First-principles data

Compound & Symmetry & System & Functional & Density of states within about 0.4 eV of the Fermi energy [states/eV per atom] \\
\hline
L10 NbIr & - & Sc-for-Ir substitution (ScIr), 1-in-16 replacement & mBEEF & 0.730 \\
monoclinic InGa$_5$N$_4$As$_2$ & #8 & - & r2SCAN & 0.044 \\
ScCu4In & F-43m & Ni substituting for Cu, 1 in 16 & HSE06 & 0.291 \\
monoclinic CaLa$_2$CSn & #10 & - & MS-PBEl & 0.302 \\
purple plague (AuAl2) & Fm-3m & Na substituting for Al, 12.5% Na & TM & 0.334 \\
YSi3 & I4/mmm & Co substituting for Si (site 2 of 2), 1 in 24 & HSE06 & 0.295 \\
Ge7SiC4 & P3m1 & neutral C vacancy (site 4 of 4), 36-atom cell & r2SCAN & 0.202 \\
tetragonal intermetallic NbCoAl$_5$ & #123 & neutral Al monovacancy (VAl) (12-fold site), simulation box of 28 atoms & OFR2 & 0.411 \\